Calculations on an isolated pair of neutral Pd and Sb atoms (lowest electronic state found, relative to the separate atoms) with scalar-relativistic PBE0 (remark: not checked against measurements) yield an interatomic potential at 2.4 Å of -1.704 eV.

Calculations on CH<sub>3</sub>C(O)<sub>2</sub>CHC(CH<sub>3</sub>)O* → CH<sub>3</sub>C(O)<sub>2</sub>CHC(CH<sub>2</sub>)O* + H* on Ru(10-11) with harmonic transition-state theory on r2SCAN+rVV10//rev-vdW-DF2 (remark: the same calculation in rev-vdW-DF2 missed its lab check on barriers) yield a 200 °C forward rate constant, log10(k/s⁻¹) of 11.3, a 300 °C forward rate constant, log10(k/s⁻¹) of 11.6, a 400 °C forward rate constant, log10(k/s⁻¹) of 11.9 and a log10(k<sub>rev</sub>/s⁻¹) at 300 °C, per site at unit coverages of 5.6.

Calculations on HfO<sub>2</sub> in space group Pca2₁ (No. 29) ((011)-oriented film, 0% biaxial strain) with r2SCAN+rVV10 yield a mean Bader charge on Hf atoms of 2.73 e and a mean Bader charge on O atoms of -1.37 e.

With HSE06, we obtain for substitutional gold adjacent to substitutional aluminum in diamond cubic Si (Fd-3m) (charge -1, spin 1/2, about Cs symmetry, nucleus: Si with 3 Si at 2.34 to 2.37 Å and 1 Al at 2.43 Å, 4.49 Å from the atom with the most spin, mean of 2 alike) a net unpaired spin inside the atomic Voronoi polyhedron of 0.024 electrons, a spin-up minus spin-down s occupation in the atom's PAW sphere of 0.002 electrons and a site-projected net spin of p character (PAW sphere) of 0.011 electrons.

With r2SCAN on r2SCAN+rVV10 geometries, we obtain for an O atom (bonded to H and C, and to W of the surface) of intact adsorbed iPrOH on clean W(110) surface (at a coverage of 0.88/nm²) a ground-state QTAIM charge of O of -1.24 e, a Q<sub>Bader</sub> of O (final state, incl. core-hole charge) of -0.87 e and a gain in QTAIM electron population of the adsorbate due to the core hole (exaggerates the charge transfer) of 0.42.

Calculations on F-adsorbed Mo(110) (θ = 1.2 F/nm², initially adsorbate-free surface) (surface unit cell of 0.84 nm²) with r2SCAN+rVV10 (remark: this method missed its lab check on level shifts) yield a φ of 4.67 eV and a change in surface work function compared with the surface before modification of 0.01 eV.

Calculations on gaseous Te(vinyl)2 (name: divinyltellurium) with ωB97X-D3(BJ) yield an E<sub>ZPE</sub> of 2.309 eV.

With PBEsol ΔSCF on r2SCAN+rVV10 geometries, we obtain for a surface In atom (bonded to 4 O; 4.2 Å below the adsorbate-free surface's top heavy atom) beside reacted F2 (split into F (on Ga and Zn) and F (on Zn)) on clean amorphous InGaZnO<sub>4</sub> surface (at a coverage of 0.86/nm²) (remark: its lab check passed, but had no case like this; one small patch, and a learned potential made the glass; its calibration, in a metal, may not carry over; other products may be lower) a BE(In 3d5/2) relative to E<sub>vac</sub> of the surface prior to adsorption (single-line experimental calibration) of 450.42 eV.

With r2SCAN+rVV10, we obtain for the etch step CHF3(g) → CHF2 (on 1 Ir) + F (on 1 Ir) (CHF3 breaking its C-F bond) on clean Ir(111) surface (surface unit cell of 1.02 nm²) (remark: not checked against measurements) an E<sub>ads</sub> of the reactant prior to reaction (more negative = stronger binding) of -0.28 eV and a ΔE<sub>rxn</sub> (separated reactants → product) of -0.17 eV.

Calculations on a single Sb adatom on Cu(100) with r2SCAN+rVV10 (remark: not checked against measurements) yield an E<sub>ad</sub>, free-atom reference (negative for exothermic adsorption) of -3.824 eV.

Calculations on gas-phase Si<sub>2</sub>H<sub>5</sub> fragmenting into SiH<sub>3</sub>SiH and atomic hydrogen with r2SCAN-D4//ωB97X-D3(BJ) (remark: not checked against measurements) yield a BDE at 0 K of 3.28 eV.

With LDA, we obtain for rutile TiO<sub>2</sub> with 1 Mg_Ti and 1 V_O per 8-f.u. cell ((001) film, biaxial strain η = 0%, minimum-energy configuration among those sampled, Cm space group, ideal rutile coordinates with a ≤ b, single domain, strain-clamped, at 0 K) (remark: the same calculation in r2SCAN+rVV10 missed its lab check; the cell is polar, so this may be a frozen ferroelectric's response; undoped rutile TiO2 comes out much too soft) an average static dielectric constant of 70.5, an out-of-plane static κ of 85.6, a static relative permittivity along the a axis of 63.0, a static permittivity in the b direction of 63.0 and a static relative permittivity along the c axis of 85.6.

With r2SCAN, we obtain for an O atom (bonded to 4 In; 3.63 Å from the defect) at interstitial H (charge -1; as H on metal; nearest metals In at 2.0 Å, In at 2.0 Å, In at 2.7 Å, In at 3.1 Å and In at 3.2 Å) in a-In-Zn-O (cation ratio In:Zn = 5:1) (remark: such values missed their lab check; a learned potential made the glass; usually not the lowest form at this charge; includes a lasting rearrangement of the glass) an electric quadrupole coupling constant C_Q of the O-17 nucleus of -1.41 MHz and an EFG asymmetry parameter η of 0.68.

With r2SCAN-D4//ωB97X-D3(BJ), we obtain for the dissociative (e,2e) reaction of gas-phase CHFClI leading to neutral CFClI and the H⁺ ion a 0 K thermochemical threshold energy of 17.41 eV.

Calculations on the aqueous cleavage of the In-O bond of In(OH)2(H2O)-OGa(OH)2(H2O) (a cluster model of an oxide of In, Ga, Zn or Sn, such as IGZO or ITO) by HF with H3O⁺ (route starting with metal binding of the new group, in 1 M pre-associated etchant with 3 extra explicit solvent waters) with ωB97M-V/SMD//B3LYP-D4 (remark: this method missed its lab check; includes the metal's uptake of water; the metal may hold too few waters; forms with a further bridge, which can be much lower, were left out) yield a free energy of the pre-reaction complex with respect to the isolated reactants at 25 °C of -117.1 kJ/mol, a first transition-state free energy referenced to the reactants at infinite separation (indium–fluorine bond formation, 25 °C) of -87.3 kJ/mol, a ΔG(INT) relative to isolated reactants (bond unbroken, new metal-bound group other than H₂O, T = 25 °C) of -130.6 kJ/mol, a free energy of the second transition state (In–O bond breaking) relative to the isolated reactants at 25 °C of -74.1 kJ/mol and a ΔG of the product complex vs. separated reactants (25 °C) of -118.2 kJ/mol.

Calculations on Cu on Ga's site in β-Ga2O3 (C2/m) (on the Ga site with 6 O neighbours at a mean 2.00 Å, net spin 2 μB at charge 0 and 1 μB at charge -1) with HISS (remark: this method missed its lab check) yield a (0/-) acceptor level above the valence band of 2.29 eV and a (0/-) acceptor level below the conduction band of 3.10 eV.